Computed values

According to LDA, SnGeMoSiO6 [R3] (remark: doubtful: it includes the strain energy of another functional's geometry) has an energy of mixing from Sn2MoSiO6 and Ge2MoSiO6 in the R3 structure of -2.739 meV/atom.